| formula | symmetry | theory | mean atomic volume [Å3/atom] |
|---|---|---|---|
| AuCl₄K₂ | P4/mmm | r²SCAN+rVV10 | 28.9 |